Simulation summary

With PET-OMat-S (machine-learned potential), we obtain for Ca₂La₂Ir (space group P4/mmm, #123) a formation enthalpy of -0.3 eV per atom.
Calculations on AuCoPd₂As₂ (space group P4̄m2, #115) with HISS yield a net magnetization of 0.4 μB/atom.
With PBEsol, we obtain for HfZrAl (space group P63/mmc) a cell volume per atom of 20 Å^3/atom.
With HSE06+D3(BJ), we obtain for Al₂ZrN₂ (space group R3̄m, #166) a density of states within about 0.2 eV of the Fermi energy of 0.191 states/eV per atom.
Calculations on Al2HfN (space group Immm) with r²SCAN yield a crystal density of 7.215 g/cm^3, a mean NN distance of 2.101 Å, a unit-cell edge length a of 3.063 Å, a lattice parameter b of 4.401 Å, a c lattice constant of 8.417 Å and an avg. NN distance at the Al site (2 neighbors) of 2.068 Å.
With LDA, we obtain for Ag₄AuSn (space group C2, #5) (-2.4% uniaxial strain along [001]) (remark: doubtful) an E(ε) − E(0) of 3.375 meV atom⁻¹.
Calculations on ZrPt5 (space group Cmmm) with SevenNet-0 (machine-learned potential) yield a bulk modulus K of 204 GPa.
Calculations on MnPdNi₂ (space group P4/mmm, #123) with HSE06 (remark: doubtful: it relaxed to a cell whose proportions differ from the given one's by over 8%) yield a net magnetization of 1.5 μB/atom.
With LDA, we obtain for PbZn2HgSe2Te2 (space group Cm) a bulk modulus K of 34 GPa.
Calculations on ZnPbSn₂Te₄ (space group P2/m, #10) with PET-OMAD-S (machine-learned potential) yield a Voigt–Reuss–Hill shear modulus of 19.71 GPa, a Hill-averaged Young's modulus of 51.51 GPa, a Poisson's ratio νH in the Hill approximation of 0.307, a longitudinal wave speed cL in a polycrystal of 3.136 km s⁻¹, a shear sound speed (polycrystalline) of 1.655 km s⁻¹ and a θD^el of 178.4 K.
Calculations on ScMnNiRh (space group Pmmm, #47) with r²SCAN yield a crystal density of 7.449 g/cm^3, a mean NN distance of 2.645 Å, a mean bond length at the Rh site for 8-fold coordination of 2.671 Å and a mean bond length at the Ni site for 8-fold coordination of 2.671 Å.
With PBEsol, we obtain for ZrGaIn₂ (space group I4/mmm, #139) a formation enthalpy of -0.4 eV per atom.
With r²SCAN, we obtain for Mg₂In₂I₃BrCl₂ (space group Fmmm, #69) (remark: doubtful: the cell and its end members may not have kept one structure) a ΔH_mix relative to MgInBr₂Cl (P4/mmm) and MgInI₂Cl (P4/mmm) of 6.499 meV atom⁻¹.
With HSE06, we obtain for Al₆P₂As₃Sb (space group P3m1, #156) an effective mass of electrons of 0.38 mₑ.
Calculations on Zr₂PtPd (space group Cmmm, #65) with r²SCAN yield a cell volume per atom of 18 Å^3/atom.
With HSE06, we obtain for Cs₃Cl₂Br (space group P3̄m1, #164) a crystal density of 3.341 g/cm^3, a mean NN distance of 3.553 Å, a unit-cell edge length a of 5.047 Å, a c lattice constant of 12.38 Å and an avg. NN distance at the Cs site (6 neighbors) of 3.571 Å.
Calculations on HfRuVN₃ (space group Imm2, #44) with PBEsol+DMFT yield a maximum long-time d-shell magnetic moment in the paramagnetic phase of 0.278 Bohr magnetons, a maximum equal-time d-shell moment of 1.687 Bohr magnetons and a mass enhancement factor of 1.312.
Calculations on HfSn₂GeO₈ (space group Cmm2, #35) with optPBE-vdW yield a hole effective mass (harmonic mean over directions) of 1.690 mₑ.
Calculations on LiPd₂Sn (space group Fm3̄m, #225) with HISS+SOC yield a minimum optical phonon frequency ω_min at the Γ point (imaginary modes negative) of 116.8 1/cm.
With PBEsol, we obtain for Mn₂InGe (space group I4mm, #107) a computed bandgap of 0.0 eV.
With r²SCAN, we obtain for SiC₃ (space group P31m, #157) a longitudinal wave speed cL in a polycrystal of 14.18 km s⁻¹, a shear sound speed (polycrystalline) of 9.172 km s⁻¹ and a θD^el of 1497 K.
With BLYP, we obtain for Ca₂PtAuN (space group P4/mmm, #123) a density of states within about 0.2 eV of the Fermi energy of 0.500 states/eV per atom.
With r2SCAN+rVV10, we obtain for WZrTe₄ (space group R3m, #160) a cell volume per atom of 28 Å^3/atom.
Calculations on lead scandium niobate (space group P4/mmm, #123) with MACE-MPA-0 (machine-learned potential) yield a minimum optical phonon frequency ω_min at the Γ point (imaginary modes negative) of -208.9 1/cm.
With HSE06, we obtain for Fr₂KScI₆ (space group Fm3̄m, #225) (on the lattice of Fr2KYI6) a computed bandgap of 3.5 eV.
With PBEsol, we obtain for LaPdGa₂Al₄ (space group P4/mmm, #123) (remark: without LO-TO splitting) a highest Γ-point phonon frequency of 344 1/cm.
With r²SCAN, we obtain for Ca₄PAsBr₂ (space group P2/m, #10) (remark: doubtful) an effective mass of electrons of 0.47 mₑ.
With r²SCAN, we obtain for NaAlPH (space group P6₃mc, #186) (at 7.5 GPa) a cell volume per atom of 15 Å^3/atom.
With LDA, we obtain for YPd₂In (space group P6₃/mmc, #194) (at 9 GPa) a density of states within about 0.2 eV of the Fermi energy of 0.558 states/eV per atom.
With r²SCAN, we obtain for RbMgSbI₆ (space group P312, #149) (at 8 GPa) (remark: without LO-TO splitting) a highest Γ-point phonon frequency of 276 1/cm.
Calculations on PtN₂O₂ (space group R3̄m, #166) (+1.5% biaxial strain in the (0001) plane) with rev-vdW-DF2 yield a cell volume per atom of 14 Å^3/atom.
With HSE06, we obtain for KAu₂PSe₄ (space group I222, #23) (at 3 GPa) a unit-cell edge length a of 6.416 Å, a lattice parameter b of 7.829 Å, a c lattice constant of 8.133 Å, a crystal density of 6.340 g/cm^3, a mean NN distance of 2.413 Å and a shortest center-to-vertex distance in the P coordination polyhedron of 2.217 Å.